Computed values

TiRhCoTl (space group I-4m2) was studied in r2SCAN meta-GGA (remark: doubtful: it includes the strain energy of another functional's geometry), where its E_form equals -0.23 eV/atom.